Computed values

NiCu2Al in F-43m, (110) surface, 10.1 Å film by DFT (r2SCAN) -> density of states N(E) averaged over approximately E_F ± 0.2 eV 0.460 states/eV per atom
beta-PbO in #57 by rVV10 -> CBM effective mass 0.31 m_0
HfReS₂Se₂ in #187, under +2.4% of biaxial strain in the (0001) plane (on the ordered crystal's own axes) by rev-vdW-DF2 -> density of states N(E) averaged over approximately E_F ± 0.4 eV 0.386 states/eV per atom
CdZn₄Se₅ in #119, (100) surface plane, 6.0 Å film by PET-OMat-S (machine-learned potential) -> surface energy σ 0.32 J/m²